Formula; Case; Functional; Remark; Result
CH₂CH on Co/Si-terminated CoSi(100); -; rev-vdW-DF2; -; "shortest bond from adsorbate C to surface Si 1.88 Å; shortest bond from adsorbate C to surface Co 2.05 Å; longest C-H bond length within the adsorbate 1.10 Å; C-C bond length within the adsorbate 1.41 Å"
CF on bare CoSi₂(111) terminated by a Si-Co-Si trilayer; adsorbed without dissociation, 0.91/nm²; vdW-DF2; "at best metastable, as a reacted form is lower in r2SCAN+rVV10; a bond of the surface opens"; shortest bond from adsorbate C to surface Si 2.00 Å
NiCp2 adsorbed on Ni/Si-terminated NiSi(111) precovered with 1.3 (Cp) per nm²; 1.54 nm² of surface per periodic cell; rev-vdW-DF2; -; "shortest bond from adsorbate C to surface Si 1.98 Å; longest Ni-C bond length within the adsorbate 2.17 Å; longest C-C bond length within the adsorbate 1.58 Å"
HCHO adsorbed on the Si-terminated Mo₅Si₃(110) surface; -; rev-vdW-DF2; -; "shortest bond from adsorbate C to surface Si 1.94 Å; shortest bond from adsorbate O to surface Mo 2.09 Å; C-H bond length within the adsorbate 1.10 Å; C-O bond length within the adsorbate 1.44 Å"
cyclo[CCCHCHCH] adsorbed on Si/Ti-terminated C54-TiSi2(131) (axes a < b < c); -; rev-vdW-DF2; -; "shortest bond from adsorbate C to surface Si 1.85 Å; shortest bond from adsorbate C to surface Ti 2.27 Å; longest C-C bond length within the adsorbate 1.45 Å; C-H bond length within the adsorbate 1.09 Å"